DFT results

Compound; Symmetry; Case; Method; Remark; Result
FeCo4; R-3m; (0001) surface, 12.0 Å film; GGA-PBEsol; -; surface formation energy 2.90 J m-2
face-centered tetragonal In; -; Nb at a substitutional site (Nb_{In}), sublattice concentration 1/32; HSE; -; electronic DOS in a window of about ±0.4 eV centered on the Fermi energy 0.405 states/eV per atom
diamond cubic Sn; -; Te at a substitutional site (Te_{Sn}), sublattice concentration 1/32; HSE; -; ΔE_sub 1.13 eV
monoclinic Mo₃S₂Se₄; Cm; -; HISS; doubtful; me* 0.58 m_0
delta-Al₃Ni₂; P3̄m1; Sn substituting for Al (Sn_{Al}) (11-fold site), sublattice concentration 1/18; HISS; -; electronic DOS in a window of about ±0.4 eV centered on the Fermi energy 0.197 states/eV per atom
orthorhombic ordered GeS₀.₂₅Se₀.₇₅; Cmc2₁; freestanding sheet, number of layers: 1; r2SCAN+rVV10; doubtful: it relaxed to a cell whose proportions differ from the given one's by over 8%; electron affinity χ 3.38 eV
rhombohedral N₈TaY₃Zr₃; R3̄m; neutral Y self-interstitial (Yᵢ), calculated in a cell of 60 atoms; HSE; doubtful; electronic DOS in a window of about ±0.4 eV centered on the Fermi energy 0.122 states/eV per atom
AuAl; Pnma; (100) surface, 15.5 Å film; LDA; doubtful: it includes the strain energy of another functional's geometry; surface formation energy 1.39 J m-2
tetragonal Bi₄CaCs₄Mg₂Sr; I4̄2m; -; HSE; -; "density 4.931 g/cc; mean nearest-neighbour distance 3.449 Å; a-axis lattice constant 7.541 Å; lattice parameter c 18.28 Å; mean separation ⟨d⟩ between strontium and its 4 closest neighbors 3.243 Å; mean separation ⟨d⟩ between calcium and its 4 closest neighbors 3.144 Å"
hexagonal S₂SnZn; P6₃mc; freestanding sheet, 4-layer; HISS; -; calculated VBM–CBM gap 0.00 eV
monoclinic GaLa₂Ni₂; C2/c; -; r2SCAN+rVV10; -; heat of formation -0.47 eV/atom
Zr2PdNiCu2Ga2; P-4m2; neutral Zr vacancy, 32-atom cell, from the pure elements; r²SCAN; -; E_f 0.73 eV